crystal; symmetry; method; result
monoclinic Na2ZrSnTe4; P2/c; r²SCAN; electronic permittivity by r2SCAN 12.10
UReB4; Pbam; r²SCAN; bulk modulus 252 GPa
La2CoHfO6; P21/c; r²SCAN+U; formation energy -3.36 eV per atom
tetragonal SrLaAlGeN4; I-4; HSE; volume 14.1 Å³ per atom